DFT results

Task: estimate the BEEF-vdW result for BiIn2LaTe6 [No. 8] (remark: doubtful).
Answer: directional harmonic mean hole mass ⟨1/mh*⟩⁻¹ 0.459 m_0

Task: estimate the GFN1-xTB (tight binding) result for Cu2ZnCl4 [No. 111] (remark: doubtful).
Answer: directional harmonic mean hole mass ⟨1/mh*⟩⁻¹ 5.535 m_0

Task: estimate the r2SCAN meta-GGA result for Mg3TeS2 [No. 36] (remark: doubtful).
Answer: directional harmonic mean hole mass ⟨1/mh*⟩⁻¹ 3.301 m_0

Q: What does DFT-LDA give for CsRbK2O4 [No. 5] (remark: doubtful)?
A: The directional harmonic mean hole mass ⟨1/mh*⟩⁻¹ is 6.983 m_0.

Task: estimate the TASK result for CsKS [No. 166] (remark: doubtful).
Answer: directional harmonic mean hole mass ⟨1/mh*⟩⁻¹ 3.790 m_0

Q: What does DFT (PBEsol) give for Rb3In2I5 [No. 12]?
A: The directional harmonic mean hole mass ⟨1/mh*⟩⁻¹ is 1.897 m_0, the modulus of rigidity (Hill average) is 5.61 GPa, the Young's modulus (Voigt–Reuss–Hill average) is 14.81 GPa, the Hill-averaged Poisson ratio is 0.319 and the longitudinal sound velocity vl (polycrystalline) is 2.254 km s⁻¹.

Task: estimate the r2SCAN meta-GGA result for K2InCoO4 [No. 8] (remark: doubtful).
Answer: directional harmonic mean hole mass ⟨1/mh*⟩⁻¹ 9.307 m_0

Q: What does DFT (PBEsol) give for NaLiZnTe2 [P3m1]?
A: The directional harmonic mean hole mass ⟨1/mh*⟩⁻¹ is 0.362 m_0, the modulus of rigidity (Hill average) is 14.50 GPa, the Young's modulus (Voigt–Reuss–Hill average) is 37.02 GPa, the elastic stiffness c11 is 57.26 GPa and the elastic stiffness c12 is 21.97 GPa.

Task: estimate the DFT-LDA result for In2SrF4 [I4/mmm].
Answer: directional harmonic mean hole mass ⟨1/mh*⟩⁻¹ 0.937 m_0, modulus of rigidity (Hill average) 22.21 GPa, Young's modulus (Voigt–Reuss–Hill average) 56.24 GPa, elastic stiffness c11 72.28 GPa and elastic stiffness c12 39.85 GPa

Task: estimate the r2SCAN+rVV10 result for CrGaS3 [Cmc21].
Answer: directional harmonic mean hole mass ⟨1/mh*⟩⁻¹ 1.759 m_0, max. Γ phonon freq. (computed cell) 415.7 cm-1 and maximum local spin moment 2.891 μB

Task: estimate the BEEF-vdW result for AgScS2 [No. 115].
Answer: directional harmonic mean hole mass ⟨1/mh*⟩⁻¹ 1.150 m_0, modulus of rigidity (Hill average) 9.95 GPa, Young's modulus (Voigt–Reuss–Hill average) 28.01 GPa, elastic stiffness c11 75.36 GPa and elastic stiffness c12 38.68 GPa

Task: estimate the r2SCAN+rVV10 result for Ca2LaBiO6 [No. 148] (remark: doubtful).
Answer: directional harmonic mean hole mass ⟨1/mh*⟩⁻¹ 2.789 m_0